Calculated properties

With r2SCAN+rVV10, we obtain for the reaction Ge2H6 → GeH2(GeH3)* + H* on Ge(100)-(2×1), with one H on each dimer atom (1.28 nm² cell) a Ge-Ge separation at the saddle point (bond formed in the reaction) of 4.22 angstrom, a dTS(H–Ge) of the bond formed in the reaction of 1.86 angstrom, a dTS(Ge–H) of the bond cleaved in the reaction of 1.60 angstrom and a lower limit on the imaginary-mode wavenumber at the TS of 82 cm⁻¹.
Calculations on the reaction GeH2(g) + Cl* → GeH2Cl* (insertion in a surface bond) at a surface Ge atom next to Si on chlorine-passivated silicon (001) surface with 2×1 periodicity (2.36 nm² slab cell) with r2SCAN+rVV10 yield a TS distance between the two Ge atoms that become bonded of 2.89 angstrom, a d(Ge–Cl) at the TS (bond formed) of 2.48 angstrom, a d(Ge–Cl) at the TS (bond cleaved) of 2.32 angstrom and a lower bound on ν‡ (imaginary mode, absolute value) of 67 cm⁻¹.